With hybrid DFT (HSE06), we obtain for Pt$_{2}$NiAl$_{3}$ (R3m) a N(E) within ~0.2 eV of E$_{F}$ of 0.350 states/eV per atom.